| Compound | Space group | measured | Theory | Calculated band gap [eV] |
|---|---|---|---|---|
| Hg₃Se₂Cl₂ | I2₁3 | band gap 3.2 eV | HSE06+D3 | 2.9 |
| Pb₂CdF₆ | P3̄m1 | - | PBE0 | 5.8 |
| anti-Ruddlesden-Popper Sr4Sb2O | I4/mmm | - | HSE | 1.6 |
| Rb₄LiYO₄ | I222 | - | HSE | 4.2 |
| lead(IV) fluoride | P4/nbm | - | HSE | 3.5 |
| W₃O₈Cl₂ | P6 | - | r²SCAN | 2.3 |
| CsRb₂Au₃As₂ | R3̄m | - | r2SCAN+rVV10 | 1.4 |
| KPdF₆ | R3̄ | - | r²SCAN | 0.0 |